First-principles data

Formula, Space group, Theory, Remark, Result
ScNiSn, F-43m, MACE-MPA-0 (machine-learned potential), -, shear modulus (Hill average) 33.14 GPa; Young's modulus (Hill average) 87.81 GPa; elastic constant C11 136.7 GPa; elastic constant C12 56.88 GPa; elastic constant C44 29.28 GPa; Poisson's ratio (Hill average) 0.325
Li2ZnAsS4, I-42m, PET-OMAD-S (machine-learned potential), doubtful: the cell is unstable against strain in DFT, shear modulus (Hill average) 10.85 GPa; Young's modulus (Hill average) 30.08 GPa; elastic constant C11 60.31 GPa; elastic constant C12 44.39 GPa; elastic constant C13 33.41 GPa; elastic constant C33 55.76 GPa
Zr3W3Ge2Si, P-62m, MACE-MPA-0 (machine-learned potential), -, shear modulus (Hill average) 91.57 GPa; Young's modulus (Hill average) 235.5 GPa; elastic constant C11 293.2 GPa; elastic constant C12 130.0 GPa; elastic constant C13 123.9 GPa; elastic constant C33 307.0 GPa
RuPtAl2, P4/mmm, MACE-MPA-0 (machine-learned potential), -, shear modulus (Hill average) 103.2 GPa; Young's modulus (Hill average) 267.9 GPa; Poisson's ratio (Hill average) 0.297; longitudinal speed of sound in a polycrystal 5.849 km/s; transverse speed of sound in a polycrystal 3.141 km/s; elastic Debye temperature 434.4 K
AlNiCu4, P4/mmm, hybrid DFT (HSE06), doubtful: the cell is unstable against strain in DFT, shear modulus (Hill average) 39.98 GPa; Young's modulus (Hill average) 109.3 GPa; elastic constant C11 146.1 GPa; elastic constant C12 137.2 GPa; elastic constant C13 126.8 GPa; elastic constant C33 152.1 GPa
Ga2Al3N3P2, R3m, SevenNet-0 (machine-learned potential), -, shear modulus (Hill average) 33.06 GPa; Young's modulus (Hill average) 87.75 GPa; elastic constant C11 112.7 GPa; elastic constant C12 42.44 GPa; elastic constant C13 73.07 GPa; elastic constant C33 222.3 GPa
Ti4InAl, P-6m2, MACE-MPA-0 (machine-learned potential), -, shear modulus (Hill average) 64.56 GPa; Young's modulus (Hill average) 165.2 GPa; elastic constant C11 223.0 GPa; elastic constant C12 112.2 GPa; elastic constant C13 52.48 GPa; elastic constant C33 245.3 GPa
Pt4Se3S, I-42m, DFT (PBEsol), -, shear modulus (Hill average) 25.14 GPa; Young's modulus (Hill average) 70.69 GPa; highest zone-centre vibration of the computed cell 381.8 cm⁻¹; energy of mixing from PtS and PtSe in the P42/mmc structure 14.65 meV/atom; Poisson's ratio (Hill average) 0.406
Cu2HgSiSe3S, Cm, DFT (PBEsol), -, shear modulus (Hill average) 26.23 GPa; Young's modulus (Hill average) 70.22 GPa; highest zone-centre vibration of the computed cell 454.3 cm⁻¹; energy of mixing from Cu2HgSiS4 and Cu2HgSiSe4 in the I-42m structure 2.722 meV/atom; Poisson's ratio (Hill average) 0.338; longitudinal speed of sound in a polycrystal 4.186 km/s
Cu2ZnPbO4, C2/m, PET-MAD-S 1.6 (machine-learned potential), -, shear modulus (Hill average) 34.38 GPa; Young's modulus (Hill average) 94.20 GPa; Poisson's ratio (Hill average) 0.370; longitudinal speed of sound in a polycrystal 4.813 km/s; transverse speed of sound in a polycrystal 2.186 km/s; elastic Debye temperature 309.1 K
PtPb2, Fm-3m, PET-MAD-S 1.6 (machine-learned potential), -, shear modulus (Hill average) 23.73 GPa; Young's modulus (Hill average) 63.97 GPa; elastic constant C11 112.4 GPa; elastic constant C12 48.93 GPa; elastic constant C44 19.51 GPa; Poisson's ratio (Hill average) 0.348
Sr2CdPAs, P2_1/m, MACE-MPA-0 (machine-learned potential), -, shear modulus (Hill average) 16.97 GPa; Young's modulus (Hill average) 44.88 GPa; highest zone-centre vibration of the computed cell 262.7 cm⁻¹; Poisson's ratio (Hill average) 0.322; longitudinal speed of sound in a polycrystal 3.788 km/s; transverse speed of sound in a polycrystal 1.940 km/s
TiAuIn, F-43m, PET-OMAD-S (machine-learned potential), -, shear modulus (Hill average) 52.08 GPa; Young's modulus (Hill average) 136.6 GPa; elastic constant C11 170.9 GPa; elastic constant C12 95.38 GPa; elastic constant C44 64.60 GPa; Poisson's ratio (Hill average) 0.311
SrCa2Al2As4, C2/m, PET-OMat-S (machine-learned potential), -, shear modulus (Hill average) 23.08 GPa; Young's modulus (Hill average) 56.83 GPa; Poisson's ratio (Hill average) 0.231; longitudinal speed of sound in a polycrystal 4.302 km/s; transverse speed of sound in a polycrystal 2.544 km/s; elastic Debye temperature 279.7 K
PbGe5, P-4m2, PET-OMAD-S (machine-learned potential), -, shear modulus (Hill average) 25.92 GPa; Young's modulus (Hill average) 66.91 GPa; elastic constant C11 91.99 GPa; elastic constant C12 26.23 GPa; elastic constant C13 41.25 GPa; elastic constant C33 77.96 GPa
Al5N2P3, Imm2, PET-OMat-S (machine-learned potential), -, shear modulus (Hill average) 56.78 GPa; Young's modulus (Hill average) 145.2 GPa; Poisson's ratio (Hill average) 0.279; Vickers hardness (empirical estimate) 8.573 GPa; longitudinal speed of sound in a polycrystal 8.350 km/s; transverse speed of sound in a polycrystal 4.626 km/s